DFT results

Formula; Symmetry; Case; Functional; Surface formation energy [J/m^2]
α-PdBi2; C2/m; (010) surface, ending in half a plane of PdBi2 over PdBi2; r2SCAN; 0.69
RhVO₄ (rhodium vanadate); Cmcm; (1 1 2) surface, top layer 2 O, then O; r2SCAN; 1.30
half-Heusler SnNiTh; -; (1 1 0) surface, top layer SnNiTh, then SnNiTh; r2SCAN; 1.47
Ag₂Y; I4/mmm; (1 0 1) surface, top layer Ag, then Y; r2SCAN; 1.38
PtScGe; Pnma; (1 0 1) surface, top layer Sc₂PtGe, then Pt; r2SCAN; 1.35
β-cobalt aluminide; -; (1 0 0) surface, top layer half a plane of Al, then Co; r2SCAN; 3.06
Na3As-type lithium phosphide; -; (10-11) surface, top layer Li, then 2 Li; r2SCAN; 0.72
Co₃Cr₄P₆O₂₄; P-1; (0 1 0) surface, top layer CrO₃, then P; r2SCAN+U; 1.00
1T-vanadium diselenide; -; (10-13) surface, top layer Se, then Se, V and Se; r2SCAN+rVV10; 0.40
GaBaGe; P6₃/mmc; (10-10) surface, top layer half a plane of Ba, then GaGe; r2SCAN; 0.80
Fe₂Y₂Si₂C; C2/m; (0 0 1) surface, top layer YSi, then Fe; r2SCAN; 1.30
Pt₂LuSi₂; P4/nmm; (1 1 2) surface, top layer PtSi, then Lu₂Pt₂Si₂; r2SCAN; 1.24